First-principles data

PBEsol run on Y₂Ni₂BiSb [No. 160], (11-20) surface, 8.9 Å film finished: conduction band minimum below the vacuum level = 3.5 eV
optB88-vdW run on Hf3TiO8 [Immm], (010) surface, 10.1 Å film finished: conduction band minimum below the vacuum level = 5.1 eV
SCAN run on 3R-AgRhO₂, (11-20) surface, 6.2 Å film finished: conduction band minimum below the vacuum level = 4.3 eV
r2SCAN+D3(BJ) run on BiSbTe₃ [No. 160], 2D sheet, 3 layers (remark: doubtful) finished: conduction band minimum below the vacuum level = 4.4 eV